Calculated properties

With HSE06, we obtain for a substitutional Li dopant in diamond (C) (charge -2, spin 1/2, about C3v symmetry, nucleus: C with 4 C at 1.53 to 1.55 Å, 5.19 Å from the atom with the most spin, mean of 3 alike) a smallest-magnitude principal value of the ¹³C hyperfine tensor of 5.84 MHz, a principal ¹³C hyperfine coupling constant of intermediate magnitude of 5.98 MHz, a principal ¹³C hyperfine coupling constant of largest magnitude of 9.09 MHz and a core-polarization contribution to the ¹³C isotropic hyperfine coupling constant of -0.82 MHz.
Calculations on a complex of vanadium replacing Si and Si on the C site in 4H-SiC [P6₃mc, No. 186] (4H polytype, charge 0, spin 1/2, on the quasi-cubic site of C and the quasi-cubic site of Si, about C1 symmetry, nucleus: C with 3 Si at 1.85 to 1.86 Å and 1 V at 1.99 Å, 1.99 Å from the atom with the most spin) with HSE06 yield a smallest-magnitude principal value of the ¹³C hyperfine tensor of -7.70 MHz, a principal ¹³C hyperfine coupling constant of intermediate magnitude of -15.2 MHz, a principal ¹³C hyperfine coupling constant of largest magnitude of -16.6 MHz and a core-polarization contribution to the ¹³C isotropic hyperfine coupling constant of 0.02 MHz.